Relaxed structures from a DFT study of atomic Al adsorbed on Al/Co-terminated CoAl(110) precovered with 5.5 P per nm²

They can include metastable forms and reference structures, such as a clean host or a free molecule. Learned potentials proposed many of the starting structures, and made any amorphous part.

A slab (Al33Co32P5), relaxed in rev-vdW-DF2 with the first 32 atoms held:
70
Lattice="9.8332 0 0 -3.2777 9.2708 0 0 0 22.5" pbc="T T F"
Al 0 0 6
Co 2.458 0 6
Al 4.917 0 6
Co 7.375 0 6
Co -0.819 2.318 6
Al 1.639 2.318 6
Co 4.097 2.318 6
Al 6.555 2.318 6
Al -1.639 4.635 6
Co 0.819 4.635 6
Al 3.278 4.635 6
Co 5.736 4.635 6
Co -2.458 6.953 6
Al 0 6.953 6
Co 2.458 6.953 6
Al 4.917 6.953 6
Co 0.819 1.159 8.007
Al 3.278 1.159 8.007
Co 5.736 1.159 8.007
Al 8.194 1.159 8.007
Al 0 3.477 8.007
Co 2.458 3.477 8.007
Al 4.917 3.477 8.007
Co 7.375 3.477 8.007
Co -0.819 5.794 8.007
Al 1.639 5.794 8.007
Co 4.097 5.794 8.007
Al 6.555 5.794 8.007
Al -1.639 8.112 8.007
Co 0.819 8.112 8.007
Al 3.278 8.112 8.007
Co 5.736 8.112 8.007
Al 0.009 0.005 10.014
Co 2.455 0.005 10.024
Al 4.918 0.006 10.005
Al 1.637 2.314 10.011
Al 6.551 2.316 10.021
Co 8.999 2.317 10.016
Al 3.276 4.633 10.004
Co 5.739 4.622 10.036
Al 8.187 4.64 9.999
Co 0.828 4.652 9.988
Al 4.917 6.945 10.002
Co -2.457 6.959 10.021
Al -0.006 6.957 9.984
Co 2.454 6.951 10.013
Co 4.094 9.267 10.018
Co 4.102 2.312 10.052
Al 8.195 1.085 12.045
Co 2.447 3.455 12.007
Al 0.032 3.556 11.968
Co -0.839 5.817 11.968
Co 4.112 5.82 12.01
Co 0.812 8.131 11.966
Co 5.712 8.054 12.003
Al 3.249 1.146 12.127
Co 0.794 1.225 12.052
Co 5.724 1.166 12.119
Al 4.871 3.518 12.133
Co 7.342 3.501 12.094
Al 1.64 5.803 12.116
Al 6.562 5.79 12.107
Al -1.66 8.139 12.114
Al 3.25 8.104 12.083
P -1.404 4.684 13.747
P 4.854 6.983 13.695
P 1.556 9.113 13.735
P 1.651 2.41 13.767
P 6.669 2.214 13.854
Al -0.743 2.354 14.252

A slab (Al33Co32P5), relaxed in rev-vdW-DF2 with the first 32 atoms held:
70
Lattice="9.8332 0 0 -3.2777 9.2708 0 0 0 22.5" pbc="T T F"
Al 0 0 6
Co 2.458 0 6
Al 4.917 0 6
Co 7.375 0 6
Co -0.819 2.318 6
Al 1.639 2.318 6
Co 4.097 2.318 6
Al 6.555 2.318 6
Al -1.639 4.635 6
Co 0.819 4.635 6
Al 3.278 4.635 6
Co 5.736 4.635 6
Co -2.458 6.953 6
Al 0 6.953 6
Co 2.458 6.953 6
Al 4.917 6.953 6
Co 0.819 1.159 8.007
Al 3.278 1.159 8.007
Co 5.736 1.159 8.007
Al 8.194 1.159 8.007
Al 0 3.477 8.007
Co 2.458 3.477 8.007
Al 4.917 3.477 8.007
Co 7.375 3.477 8.007
Co -0.819 5.794 8.007
Al 1.639 5.794 8.007
Co 4.097 5.794 8.007
Al 6.555 5.794 8.007
Al -1.639 8.112 8.007
Co 0.819 8.112 8.007
Al 3.278 8.112 8.007
Co 5.736 8.112 8.007
Co 2.462 0.003 10.026
Al 4.93 0.003 10.019
Co -0.814 2.318 10.049
Al 1.64 2.328 10.025
Co 4.087 2.295 9.988
Al 6.58 2.302 10
Co 0.813 4.634 10.027
Al 3.253 4.634 9.983
Co 5.747 4.647 9.974
Al 8.193 4.622 10.011
Co -2.455 6.948 10.028
Al -0.003 6.958 9.99
Co 2.455 6.959 10.014
Al 4.921 6.966 9.992
Al -3.272 9.262 10.036
Co 4.096 9.269 10.062
Al 4.943 3.451 11.828
Co 4.084 5.801 11.926
Co 0.881 1.211 12.029
Co -0.837 5.77 11.979
Co 5.702 8.034 12.036
Co 0.837 8.132 11.985
Al 8.277 1.11 12.136
Al 3.303 1.155 12.109
Co 5.795 1.163 12.135
Co 7.408 3.432 12.097
Co 2.486 3.506 12.109
Al 1.611 5.817 12.082
Al 6.557 5.774 12.101
Al -1.639 8.116 12.124
Al 0.021 3.483 12.156
Al 3.278 8.091 12.169
P -1.6 4.729 13.741
P 1.572 9.173 13.749
P 1.689 2.267 13.777
P 6.077 2.728 13.839
P 4.908 6.8 13.777
Al 4.015 4.438 13.918

A slab (Al33Co32P5), relaxed in rev-vdW-DF2 with the first 32 atoms held:
70
Lattice="9.8332 0 0 -3.2777 9.2708 0 0 0 22.5" pbc="T T F"
Al 0 0 6
Co 2.458 0 6
Al 4.917 0 6
Co 7.375 0 6
Co -0.819 2.318 6
Al 1.639 2.318 6
Co 4.097 2.318 6
Al 6.555 2.318 6
Al -1.639 4.635 6
Co 0.819 4.635 6
Al 3.278 4.635 6
Co 5.736 4.635 6
Co -2.458 6.953 6
Al 0 6.953 6
Co 2.458 6.953 6
Al 4.917 6.953 6
Co 0.819 1.159 8.007
Al 3.278 1.159 8.007
Co 5.736 1.159 8.007
Al 8.194 1.159 8.007
Al 0 3.477 8.007
Co 2.458 3.477 8.007
Al 4.917 3.477 8.007
Co 7.375 3.477 8.007
Co -0.819 5.794 8.007
Al 1.639 5.794 8.007
Co 4.097 5.794 8.007
Al 6.555 5.794 8.007
Al -1.639 8.112 8.007
Co 0.819 8.112 8.007
Al 3.278 8.112 8.007
Co 5.736 8.112 8.007
Co 2.458 0.005 10.009
Al 9.818 0.011 9.99
Al 1.639 2.318 10.002
Al 6.555 2.317 10.034
Al -1.637 4.638 9.991
Co 0.819 4.63 10.01
Al 3.293 4.625 9.99
Al 0 6.953 9.965
Co 2.463 6.955 10.009
Al 4.917 6.953 10.002
Co 7.37 6.951 10.01
Al 1.637 9.269 9.99
Co 7.358 0.01 10.054
Co 4.112 2.305 10.054
Co 8.998 2.331 10.055
Co 5.753 4.625 10.054
Co 0.824 1.205 11.996
Co 2.454 3.43 11.996
Al 1.713 5.742 12.011
Co -0.793 5.833 11.96
Co 4.139 5.814 11.996
Co 0.794 8.076 11.955
Co 5.694 8.092 11.996
Al -1.714 8.165 12.011
Al 3.264 1.122 12.138
Co 5.695 1.102 12.107
Al 8.228 1.135 12.142
Al 0.014 3.513 12.138
Al 4.883 3.5 12.141
Co 7.414 3.534 12.106
Al 6.585 5.819 12.138
Al 3.248 8.086 12.137
P 1.637 2.319 13.696
P 6.555 2.319 13.732
P 4.915 6.954 13.696
P -1.532 4.779 13.801
P 1.537 9.119 13.8
Al 0.001 6.957 13.909
